- the reaction CCHCHCHCHC* → 2 CHCHC* on Ir(111): r²SCAN+rVV10//rev-vdW-DF2 (remark: the same calculation in rev-vdW-DF2 missed its lab check) E_TS − E_IS, with the adsorbed reactant as initial state 1.67 eV
- amorphous In2O3, O atom (bonded to 3 In at 2.12 to 2.13 Å), defect-free, quenched sample 4: LAK on r²SCAN geometries (remark: such values missed their lab check; a learned potential made the glass) ¹⁷O quadrupolar coupling constant C_Q 2.43 MHz
- gaseous RuO2(OH), name: hydroxodioxoruthenium: CCSD(T)//ωB97X-D3(BJ) (remark: not checked against measurements) vertical ionization potential 10.27 eV, adiabatic ionization energy 9.84 eV, VEA 2.37 eV, electron affinity E(optimized neutral) − E(optimized anion) 2.84 eV, first VDE of the corresponding monoanion 2.94 eV
- hydroxylated α-cristobalite SiO2(101) (single silanols, 4.9 OH/nm²), band of the rock of CH3 bonded to Si (the 2nd highest in wavenumber of 4 such; one mode per cell) at the reacting site after the step O-H* + SiMe3Cl → O-SiMe2Cl* + CH4, 1.6 nm² surface cell: rev-vdW-DF2 (remark: not checked against measurements; the product may have lower forms) IR intensity per cell with the field normal to the surface 4.4 km/mol